First-principles data

Q: What does r2SCAN ΔSCF on r2SCAN+rVV10 geometries give for a surface Al atom (bonded to 5 O; 2.2 Å below the surface's top heavy atom) of bare amorphous Al2O3 (remark: one small patch, and a learned potential made the glass)?
A: The ΔE_B(Al 2p3/2) relative to the substrate line is 0.37 eV, the Al 2p3/2 BE shift from the substrate line (initial-state part only) is 0.31 eV and the final-state contribution to the Al 2p3/2 core-level shift relative to the substrate peak is 0.06 eV.